Computed values

Q: What does DFT-r2SCAN give for TaMnGa (Imma, No. 74)?
A: The main component V_zz of the EFG tensor at Ta is 3.55 ×10²¹ V/m², the asymmetry parameter η of the Ta EFG tensor is 0.85, the absolute value of eQV_zz/h at the tantalum nucleus is 272 MHz, the position of the highest-frequency peak in the tantalum NQR spectrum is 53.9 MHz, the main component V_zz of the EFG tensor at Mn is 1.93 ×10²¹ V/m² and the asymmetry parameter η of the Mn EFG tensor is 0.28.

Task: estimate the DFT-r2SCAN result for CrCo5Ga4 (P4/mmm, No. 123).
Answer: minimum cobalt–gallium bond distance d_min 2.46 angstrom and minimum chromium–cobalt bond distance d_min 2.46 angstrom

Task: estimate the r2SCAN+rVV10 result for Ti3Te4Se2 (P3m1, No. 156) (remark: metallic, and in good metals electrons carry most of the heat).
Answer: Pugh ratio (K/G) 1.53, longitudinal sound velocity 3.19 km/s, shear sound velocity 1.89 km/s, average sound velocity 2.09 km/s, Debye temperature (Θ_D) 211 K and minimum lattice thermal conductivity κ_min 0.44 W m⁻¹ K⁻¹

Task: estimate the DFT-r2SCAN result for NiPd4Pt4 (I4/mmm).
Answer: Ni-projected spin moment magnitude from a calculation with spin-orbit coupling 1.04 Bohr magnetons, Pd-projected spin moment magnitude from a calculation with spin-orbit coupling 0.20 Bohr magnetons, Pt-projected spin moment magnitude from a calculation with spin-orbit coupling 0.30 Bohr magnetons and total m_s (with SOC) 2.86 μB per formula unit

Task: estimate the DFT-r2SCAN result for HfZr2Pt2 (P4/mbm).
Answer: absolute value of eQV_zz/h at the zirconium nucleus 22.2 MHz and position of the highest-frequency peak in the zirconium NQR spectrum 6.03 MHz

Task: estimate the r2SCAN+U shifted to the HSE06 gap result for K(UO2)2(C2O4)2(OH)·2H2O (P2_1/m, No. 11).
Answer: static index of refraction (electronic only) 1.65, high-frequency dielectric constant ε_∞ 2.71, optical constant n at 589 nm 1.67, optical birefringence (λ → ∞) 0.093, birefringence value (Δn) at λ = 589 nm 0.104 and Abbe number 35

Q: What does DFT-r2SCAN give for CsPO2N2H4 (P4_32_12, No. 96)?
A: The average partial charge on cesium by Bader partitioning is 0.90 e, the average partial charge on phosphorus by Bader partitioning is 3.74 e, the average partial charge on oxygen by Bader partitioning is -1.58 e, the average partial charge on nitrogen by Bader partitioning is -1.60 e and the average partial charge on hydrogen by Bader partitioning is 0.43 e.

Q: What does DFT-r2SCAN give for CaPd2Zn2 (I4/mmm, No. 139)?
A: The free-carrier plasma energy without interband screening is 4.83 eV, the minimum unscreened plasma energy over polarizations is 4.53 eV, the lowest plasmon frequency is 9.68 eV, the plasmonic quality factor −ε_1/ε_2 at 633 nm is 0.87, the absorptance averaged over the solar spectrum in the opaque limit is 30 % and the T_lum (film thickness 10 nm) is 35 %.

Q: What does DFT-r2SCAN give for Ce2Pd3Ge5 (Ibam, No. 72)?
A: The Fermi-level DOS projected onto Ce 5d orbitals (per eV per Ce atom) is 0.33, the Fermi-level DOS projected onto Ce 4f orbitals (per eV per Ce atom) is 0.56, the Fermi-level DOS projected onto Pd 4d orbitals (per eV per Pd atom) is 0.23, the Fermi-level DOS projected onto Ge 4s orbitals (per eV per Ge atom) is 0.059 and the Fermi-level DOS projected onto Ge 4p orbitals (per eV per Ge atom) is 0.25.

Task: estimate the r2SCAN+rVV10 result for BiAlSe3 (Ama2, No. 40).
Answer: minimum aluminum–selenium bond distance d_min 2.35 angstrom and minimum bismuth–selenium bond distance d_min 2.82 angstrom

Q: What does DFT-r2SCAN give for TaNb3Cr8 (P3m1)?
A: The DOS(E_F) (with SOC) is 0.88 per eV per atom and the atomization energy per atom with SOC is 4.40 eV atom⁻¹.

Q: What does r2SCAN+rVV10 give for Cs2PaCl6 (P-3m1)?
A: The calculated E_g^dir is 1.28 eV and the calculated band-gap energy (incl. SOC) is 1.06 eV.

Task: estimate the DFT-r2SCAN result for Sr6Cu2In (Immm).
Answer: average Bader volume of Sr 27.6 Å^3, average Bader volume of Cu 39.0 Å^3 and average Bader volume of In 69.8 Å^3

Task: estimate the r2SCAN+SOC result for tetragonal garnet CaGeO3.
Answer: SOC-induced valence-band spin splitting 0.00 meV, linear-in-k valence-band spin-splitting parameter 0.00 eV Å, spin splitting of the conduction band 0.00 meV and linear spin-splitting coefficient of the conduction band 0.00 eV Å

Task: estimate the DFT-r2SCAN result for Nb13In2 (P-1, No. 2).
Answer: modulus of elasticity in shear 41.4 GPa, Young modulus 114 GPa, Poisson's coefficient ν 0.38, crystal density 8.63 g cm⁻³, bulk modulus of elasticity 161 GPa and A_U 0.11

Q: What does r2SCAN+U give for CaAgCrCl6 (P-31c, No. 163)?
A: The electron effective mass m* is 3.00 m_e.

Task: estimate the r2SCAN+rVV10 result for TlOH (P21).
Answer: main component V_zz of the EFG tensor at Tl -18.8 ×10²¹ V/m², asymmetry parameter η of the Tl EFG tensor 0.29, main component V_zz of the EFG tensor at O 11.3 ×10²¹ V/m², asymmetry parameter η of the O EFG tensor 0.25, absolute value of eQV_zz/h at the oxygen nucleus 6.97 MHz and position of the highest-frequency peak in the oxygen NQR spectrum 2.06 MHz

Q: What does DFT-r2SCAN give for VPd6Cu5 (Cmmm, No. 65)?
A: The main component V_zz of the EFG tensor at V is -1.19 ×10²¹ V/m², the asymmetry parameter η of the V EFG tensor is 0.70, the absolute value of eQV_zz/h at the vanadium nucleus is 1.50 MHz and the position of the highest-frequency peak in the vanadium NQR spectrum is 0.304 MHz.

Q: What does DFT-HSE06 give for Li3In3RhO8 (R-3m, No. 166)?
A: The maximum absolute site-projected moment within Rh spheres is 0.64 Bohr magnetons.

Task: estimate the r2SCAN+U result for MgCo4O8 (C2, No. 5).
Answer: magnetization M 0.00 μB per atom

Task: estimate the DFT-r2SCAN result for Sc2GeTe (R-3m, No. 166).
Answer: DOS(E_F) (with SOC) 0.13 per eV per atom

Task: estimate the DFT-r2SCAN result for Y6IrCu5 (Cmmm, No. 65).
Answer: optical absorption per unit volume of a small spherical particle in water between 400 and 700 nm 26 μm²/μm³ and optical absorption per unit volume of a small spherical particle in water between 700 and 1350 nm 8.0 μm²/μm³

Q: What does DFT-r2SCAN give for Y2NiIr3 (R-3m, No. 166)?
A: The optical absorption per unit volume of a small spherical particle in water between 400 and 700 nm is 13 μm²/μm³ and the optical absorption per unit volume of a small spherical particle in water between 700 and 1350 nm is 3.6 μm²/μm³.

Task: estimate the r2SCAN+rVV10 result for TlAg2TaS4 (Ama2, No. 40).
Answer: n(S 3p) per atom summed over filled states 4.6 and barycentre of the filled part of the S 3p band referenced to the valence band edge E_v -2.70 eV